r²SCAN predicts that a configurationally random alloy of Mn0.25Fe0.75Al6 in Cmcm, #63 has a formation energy of -0.13 eV/atom.
HSE06 predicts that S on O's site next to Si on Ga's site in β-Ga2O3 in C2/m (remark: S_O–Si_Ga(+7) may not be converged; the host may rearrange around S_O–Si_Ga(+7); S_O(+4) may not be converged; the host may rearrange around S_O(+4)) has an E_bind (Fermi level at the host's own trapped hole's level, isolated defects minus complex) of -1.20 eV.
r²SCAN predicts that a (100)-oriented surface of Pr3RuO7 in Amm2, #38 (outermost layer 2 O, subsurface PrRu and, on the other side, outermost layer Pr2O3, subsurface 2 O) has a mean specific surface energy of 1.23 J/m^2, an ESS − EV (filled surface states) of 0.74 eV and a directionally averaged mean tensile surface stress f of 0.2 N/m.
HSE06 predicts that a (110)-oriented surface of Ag2Ga2Te3S in C2, #5 (outermost layer Ag, subsurface Te, from the bulk band edges) has a CBM depth below vacuum of 4.08 eV.
r2SCAN with HSE06 band edges predicts that a Ga antisite on the Sc site in Cu2ScGaO4 in P-3m1, #164 (at the allowed chemical potentials that minimize its formation energy) has a defect formation energy of the +1 charge state for EF at the valence band edge of -0.24 eV and a defect formation energy of the 0 charge state for EF at the valence band edge of -0.10 eV.
r²SCAN predicts that a (112)-oriented surface of Sr5Ge3 in I4/mcm, #140 (outermost layer half a plane of Sr, subsurface Sr) has a γ_surf of 0.62 J/m^2.
r2SCAN+rVV10 with HSE06 band edges predicts that Dy vacancy in KDyS2 in R-3m (in the growth that favours it most) (remark: further charges may be stable) has a defect formation energy of the +3 charge state for EF at the valence band edge of 1.76 eV, a defect formation energy of the +2 charge state for EF at the valence band edge of 2.17 eV, a defect formation energy of the +1 charge state for EF at the valence band edge of 2.48 eV, a defect formation energy of the 0 charge state for EF at the valence band edge of 3.90 eV, a defect formation energy of the -1 charge state for EF at the valence band edge of 4.82 eV and a defect formation energy of the -2 charge state for EF at the valence band edge of 5.87 eV.
r2SCAN with HSE06 band edges gives a F substitutional on O in orthorhombic PbZrO3 (Wyckoff position 4g (0.2, 0.9, 0)) (remark: further charges may be stable) a charge-state transition level (-/+) referenced to the VBM of 3.56 eV and a charge-state transition level (-/+) under the CBM of 0.30 eV.
r2SCAN with HSE06 band edges predicts that a Li substitutional on Zn in melilite-type Sr2ZnSi2O7 (remark: further charges may be stable) has an acceptor ionization energy (-/0) of 1.42 eV and a charge-state transition level (-/0) under the CBM of 4.39 eV.
HSE06 gives a H interstitial in stannite CuZn2GaS4 a charge-state transition level (-/+) referenced to the VBM of 1.69 eV and a charge-state transition level (-/+) under the CBM of 0.94 eV.
r2SCAN+U gives a (100)-oriented surface of ZnCoCr4O8 in F-43m, #216 (outermost layer half a plane of Co, subsurface Cr2O2, from the bulk band edges) a CBM depth below vacuum of 2.23 eV.
r2SCAN with HSE06 band edges gives a Mg substitutional on La in La4Bi2O9 in P1, #1 (1a site (0, 0, 0), most favorable growth conditions for the defect) (remark: further charges may be stable) an energy of defect formation with the Fermi level at the gap centre of 0.73 eV.